r2SCAN+rVV10 predicts that a free-standing (011) film of 16 cation layers cut from monoclinic (P21/c) HfO2 (bare) (remark: not checked against measurements) has a separation of cation layers 7 and 8 (layer 1 outermost, mean of the two faces) of 1.522 angstrom and a separation of cation layers 8 and 9 (layer 1 outermost, mean of the two faces) of 2.140 angstrom.

DFT (r2SCAN) predicts that a vacant gallium site neighboring a hafnium dopant on an indium site in InGaZnO4 (IGZO) [P2/m, #10] (row-ordered Ga/Zn, charge state -2, at the In site coordinated by 6 O (2.15–2.21 Å)) has a Q_Ga (Bader, single atom at r = 4.4 Å from the defect centre) of 1.93 e, a Q_Zn (Bader, single atom at r = 4.4 Å from the defect centre) of 1.35 e and a Q_O (Bader, single atom at r = 5.5 Å from the defect centre) of -1.31 e.

r2SCAN+rVV10 gives the band of the antisymmetric Hf-Cl stretch of Cl bonded to Hf (the higher in wavenumber of 2 such; one mode per cell) at the reacting site after the step Hf-O-H* + HfCl4 → Hf-O-HfCl3* + HCl (earlier: HfCl4 binds at O-H and loses Cl as HCl, then H2O replaces the grafted group's Cl with OH, releasing HCl (three times)) on α-cristobalite SiO2(101) with a single-silanol density of 4.9 nm⁻² (in-plane cell area of 1.6 nm²) (remark: the product may have lower forms; less sure, as it couples to atoms that were held) a relative contribution of the named vibration to the band of 78 %.

r2SCAN+rVV10//rev-vdW-DF2 gives the reaction Ru(C6H6)(chd)* → Ru(C6H6)* + chd* on Ru(0001) precovered with 7.5 O per nm² (1.59 nm² cell, chd: 1,3-cyclohexadiene) (remark: the same calculation in rev-vdW-DF2 missed its lab check on clean surfaces' barriers; the clean surface's value is doubtful; it binds differently on the clean surface) a difference in gas-referenced transition-state energy between the covered and clean surfaces (covered − clean) of 2.51 eV.